Compound  Space group  System  Method  WF [eV]
Y3Ru4Al12  P63/mmc  (10-11) surface, ending in 4 Al over 2 Al  r2SCAN  4.0